First-principles data

At the r2SCAN+rVV10 level, Bi2Ge3Te6 (R-3m) (remark: has imaginary modes) shows a minimum phonon frequency (negative if imaginary) of -72 cm⁻¹ and a phonon cutoff frequency of 160 cm⁻¹.
At the r2SCAN+U level, FeSO4 (Pnma) (at 300 K) shows a phonon frequency below which 50% of the heat is carried of 69 cm⁻¹ and a phonon frequency below which 90% of the heat is carried of 190 cm⁻¹.
According to r2SCAN+U, MnSbO4 (Cmmm, #65) has an rms displacement of Mn along the a axis at 298 K of 0.058 Å, a u_rms(Mn) along b at 298 K of 0.077 Å, an rms displacement of Mn along c at 298 K of 0.054 Å, an rms displacement of Sb along the a axis at 298 K of 0.055 Å, a u_rms(Sb) along b at 298 K of 0.064 Å and an rms displacement of Sb along c at 298 K of 0.046 Å.
At the r2SCAN+rVV10 level, BaHgGeSe4 (Ama2) shows a heat of formation of -0.95 eV atom⁻¹.